Simulation summary

v2-sregTM run on ordered TaW0.5Mo0.5 (P4mm, tetragonal), (110) slab, 9.0 Å thick film finished: mean density of states in a window of roughly ±0.2 eV centred on EF = 0.909 states/eV per atom
MACE-MPA-0+D3(BJ) (machine-learned potential) run on AgKCsSb (P2_1/m, monoclinic), V_{Sb}[0], 32-site supercell, all Δμ = 0 relative to the elemental phases finished: formation energy E_f = 2.42 eV